Compound & Space group & Method & Result \\
\hline
K$_4$BiPu$_3$S$_8$ & R$\bar{3}$m, rhombohedral & r2SCAN+rVV10 & Bader partial charge averaged over K sites 0.80 e; Bader partial charge averaged over Bi sites 1.37 e; Bader partial charge averaged over Pu sites 1.82 e; Bader partial charge averaged over S sites -1.26 e \\
Cu$_2$Al$_3$ & R$\bar{3}$m, rhombohedral & r2SCAN meta-GGA & Bader partial charge averaged over Cu sites -1.25 e; Bader partial charge averaged over Al sites 0.83 e \\
CaHI & P4/nmm, tetragonal & r2SCAN+rVV10 & Bader partial charge averaged over Ca sites 1.51 e; Bader partial charge averaged over H sites -0.75 e; Bader partial charge averaged over I sites -0.76 e \\
LaAg$_4$Ga$_2$ & Cmmm, orthorhombic & r2SCAN meta-GGA & Bader partial charge averaged over La sites 1.56 e; Bader partial charge averaged over Ag sites -0.29 e; Bader partial charge averaged over Ga sites -0.21 e \\
SrPtGa$_6$ & P4/mmm, tetragonal & r2SCAN meta-GGA & Bader partial charge averaged over Sr sites 1.36 e; Bader partial charge averaged over Pt sites -1.38 e; Bader partial charge averaged over Ga sites 0.00 e \\
TaNb14Mo & P4/mmm & r2SCAN meta-GGA & Bader partial charge averaged over Ta sites -0.21 e; Bader partial charge averaged over Nb sites 0.07 e; Bader partial charge averaged over Mo sites -0.73 e \\
Ag$_2$HgGeSeS$_3$ & Cm, monoclinic & r2SCAN meta-GGA & Bader partial charge averaged over Ag sites 0.42 e; Bader partial charge averaged over Hg sites 0.57 e; Bader partial charge averaged over Ge sites 1.32 e; Bader partial charge averaged over Se sites -0.53 e; Bader partial charge averaged over S sites -0.73 e \\
NaMnSeS & Pmmn, orthorhombic & r2SCAN meta-GGA & Bader partial charge averaged over Na sites 0.85 e; Bader partial charge averaged over Mn sites 1.29 e; Bader partial charge averaged over Se sites -1.05 e; Bader partial charge averaged over S sites -1.09 e \\
C$_{10}$H$_{14}$CuN$_2$O$_7$S$_2$ & P$\bar{1}$, triclinic & r2SCAN+rVV10 & Bader partial charge averaged over N sites -1.31 e; Bader partial charge averaged over H sites 0.34 e; Bader partial charge averaged over Cu sites 1.20 e; Bader partial charge averaged over C sites 0.18 e; Bader partial charge averaged over O sites -1.33 e; Bader partial charge averaged over S sites 2.13 e \\
Li4CrW2SbO12 & P1 & r2SCAN+U & Bader partial charge averaged over Li sites 0.90 e; Bader partial charge averaged over Cr sites 1.94 e; Bader partial charge averaged over W sites 3.24 e; Bader partial charge averaged over Sb sites 3.15 e; Bader partial charge averaged over O sites -1.27 e \\
ZrTiMoO$_6$ & Pc, monoclinic & r2SCAN+U & Bader partial charge averaged over Zr sites 2.71 e; Bader partial charge averaged over Ti sites 2.42 e; Bader partial charge averaged over Mo sites 2.41 e; Bader partial charge averaged over O sites -1.26 e \\
TlZnGaCl$_4$ & P2$_1$/m, monoclinic & r2SCAN+rVV10 & Bader partial charge averaged over Tl sites 0.79 e; Bader partial charge averaged over Zn sites 1.16 e; Bader partial charge averaged over Ga sites 0.74 e; Bader partial charge averaged over Cl sites -0.67 e \\
type-IV clathrate Si & P6/mmm, hexagonal & r2SCAN meta-GGA & Bader partial charge averaged over Si sites 0.00 e \\
C$_{26}$H$_{12}$N$_4$S$_2$ & P$\bar{1}$, triclinic & r2SCAN+rVV10 & Bader partial charge averaged over C sites 0.13 e; Bader partial charge averaged over H sites 0.09 e; Bader partial charge averaged over N sites -1.24 e; Bader partial charge averaged over S sites 0.29 e \\
KLiCN$_2$ & P2/c, monoclinic & r2SCAN meta-GGA & Bader partial charge averaged over K sites 0.84 e; Bader partial charge averaged over Li sites 0.89 e; Bader partial charge averaged over C sites 1.61 e; Bader partial charge averaged over N sites -1.67 e \\
Ba$_3$SrS & Pm$\bar{3}$m, cubic & r2SCAN+rVV10 & Bader partial charge averaged over Ba sites 0.80 e; Bader partial charge averaged over Sr sites -0.84 e; Bader partial charge averaged over S sites -1.54 e \\